Simulation summary

Within HSE06, an O vacancy near the SiO$_{2}$/4H-SiC(1-100) interface (1.2 Å deep in the a-SiO$_{2}$ layer measured from interface 2, bonded to 2 Si) (remark: one site in one model) is found to have a net spin moment, q = +2 of 0.00 μ_B and a d(Si–Si), shortest across the vacancy in the +2 charge state of 3.82 angstrom. an isolated neutral As–Ag atom pair (collision: head-on, energy: CM frame, electronic state: lowest found) was studied in scalar-relativistic Hartree-Fock (remark: not checked against measurements), where its r$_{min}$ at 1000 eV equals 0.639 angstrom and its r$_{min}$ at 3000 eV equals 0.4603 angstrom.